Simulation summary

Zr5Ti2N7 [I4/mmm] / hybrid DFT (HSE06) / formation enthalpy -1.79 eV/atom
Zr2CoSi2 [C2/m] / hybrid DFT (HSE06) (remark: doubtful: it includes the strain energy of another functional's geometry) / formation enthalpy -0.85 eV/atom